compound; symmetry; system; functional; remark; result
cubic palladium diselenide; -; substitutional Li impurity at the Pd site, site fraction 1/8; PBEsol; -; average DOS within approximately ±0.4 eV of the Fermi level 0.551 states/eV per atom
monoclinic Au3GaAl2; No. 11; neutral antisite Ga on the Al sublattice (8-fold site), 24 atoms per supercell; HSEsol; -; average DOS within approximately ±0.4 eV of the Fermi level 0.229 states/eV per atom
tetragonal Cs2Cd2AsBi; No. 99; substitutional Al impurity at the Cd site, site fraction 1/8; HSE06; -; average DOS within approximately ±0.4 eV of the Fermi level 0.106 states/eV per atom
theta-Al2Cu; No. 140; substitutional Ta impurity at the Cu site, 12.5% Ta-doped; PBEsol; -; average DOS within approximately ±0.4 eV of the Fermi level 0.382 states/eV per atom
hexagonal BaSi2 (barium disilicide); No. 191; substitutional Cs impurity at the Ba site, 12.5% Cs-doped; HSE06; -; average DOS within approximately ±0.4 eV of the Fermi level 0.420 states/eV per atom
hexagonal YPtAs; No. 194; neutral As self-interstitial, 36 atoms per supercell; MGGAC; -; average DOS within approximately ±0.4 eV of the Fermi level 0.225 states/eV per atom
cubic Au4In7Bi; No. 215; substitutional Sn impurity at the Bi site, site fraction 1/4; PBEsol; doubtful; average DOS within approximately ±0.4 eV of the Fermi level 0.326 states/eV per atom
tetragonal MgCu2Zn4; No. 139; substitutional Mn impurity at the Mg site, site fraction 1/4; PBEsol; -; "average DOS within approximately ±0.4 eV of the Fermi level 0.302 states/eV per atom; spin polarization ratio near the Fermi energy -6.10 %; total spin magnetic moment of the cell 3.362 μB; largest local spin magnetic moment μ_spin 3.519 μB"
tetragonal Ti2In; No. 139; substitutional Zr impurity at the Ti site, site fraction 1/18; PBEsol; -; average DOS within approximately ±0.4 eV of the Fermi level 1.006 states/eV per atom
rhombohedral Zr6BI12; No. 148; substitutional Hf impurity at the Zr site, site fraction 1/12; r2SCAN; doubtful: the average over energy may be far from the value at the Fermi level itself, and can even change the other way; average DOS within approximately ±0.4 eV of the Fermi level 0.169 states/eV per atom
Lu5Ga3O; Fmmm; -; HSE06; -; average DOS within approximately ±0.4 eV of the Fermi level 0.225 states/eV per atom
tetragonal TaRh; No. 129; -; HSE06; -; average DOS within approximately ±0.4 eV of the Fermi level 0.637 states/eV per atom
Ru2Co3Cu5; P-6m2; Ag substituting for Cu (site 1 of 3), 6.67% Ag; PBEsol; -; "average DOS within approximately ±0.4 eV of the Fermi level 0.825 states/eV per atom; spin polarization ratio near the Fermi energy -11.42 %; total spin magnetic moment of the cell 9.563 μB; largest local spin magnetic moment μ_spin 1.300 μB"
AmO2; Fm-3m; -; LDA; doubtful; "average DOS within approximately ±0.4 eV of the Fermi level 0.971 states/eV per atom; spin polarization ratio near the Fermi energy 100 %"
orthorhombic ordered Cu2Te0.5Se2.5; No. 59; substitutional Sb impurity at the Se site (next to 4 Cu), site fraction 1/20; r²SCAN+rVV10; -; average DOS within approximately ±0.4 eV of the Fermi level 0.540 states/eV per atom
Ti6Mo2SiC3; C2; neutral Si-on-C antisite (next to 1 Mo and 5 Ti), 24-atom cell; OFR2; -; average DOS within approximately ±0.4 eV of the Fermi level 0.678 states/eV per atom
β-molybdenum digermanide; No. 139; substitutional Pb impurity at the Ge site, site fraction 1/18; LDA; doubtful: the average over energy may be far from the value at the Fermi level itself, and can even change the other way; average DOS within approximately ±0.4 eV of the Fermi level 0.283 states/eV per atom
trigonal Ti15FeIn8N8; No. 156; -; r2SCAN; -; "average DOS within approximately ±0.4 eV of the Fermi level 0.501 states/eV per atom; spin polarization ratio near the Fermi energy -8.23 %; largest local spin magnetic moment μ_spin 2.878 μB"
monoclinic HfZn3AlGa2; No. 12; -; r2SCAN; -; "average DOS within approximately ±0.4 eV of the Fermi level 0.273 states/eV per atom; isotropic shear modulus μ (Hill approximation) 53.47 GPa; VRH Young's modulus 133.5 GPa; E_mix (ref. HfZn3Ga3 and HfZn3Al3, both R-3m) -4.545 meV atom⁻¹; Poisson's ratio from the Hill-averaged bulk and shear moduli 0.248; polycrystalline longitudinal sound velocity 4.696 km/s"
orthorhombic RuCo3Si8; No. 69; neutral antisite Si on the Co sublattice (site 2 of 2), 24 atoms per supercell; BEEF-vdW; -; average DOS within approximately ±0.4 eV of the Fermi level 0.319 states/eV per atom
trigonal CoAg; No. 164; substitutional Cd impurity at the Ag site (site 3 of 3), 4.17% Cd-doped; PBEsol; -; "average DOS within approximately ±0.4 eV of the Fermi level 0.836 states/eV per atom; spin polarization ratio near the Fermi energy -56.91 %; total spin magnetic moment of the cell 38.42 μB; largest local spin magnetic moment μ_spin 1.721 μB"
gamma2-Mn5Al8; R3m; Pd substituting for Mn (next to 6 Al and 6 Mn), 1 in 10; PBEsol; doubtful; "average DOS within approximately ±0.4 eV of the Fermi level 0.614 states/eV per atom; spin polarization ratio near the Fermi energy -10.69 %; total spin magnetic moment of the cell 5.731 μB; largest local spin magnetic moment μ_spin 1.521 μB"
monoclinic CoAu2CuSn4; No. 10; substitutional Pt impurity at the Cu site, site fraction 1/4; r2SCAN; -; average DOS within approximately ±0.4 eV of the Fermi level 0.452 states/eV per atom
orthorhombic MoSi3C4; No. 25; -; HSE06; -; "average DOS within approximately ±0.4 eV of the Fermi level 0.174 states/eV per atom; isotropic shear modulus μ (Hill approximation) 127.9 GPa; VRH Young's modulus 323.4 GPa; Poisson's ratio from the Hill-averaged bulk and shear moduli 0.264"